Computed values

Compound & Symmetry & Case & Theory & Remark & Binding energy (of the most stable configuration found, positive if they attract) [eV] \\
\hline
Cu & Fm-3m & Ni-F pair (Ni on Cu's site and F on Cu's site), 108-site supercell & r2SCAN & this method missed its lab check on indium's pairs in Cu and Ag & 0.003 \\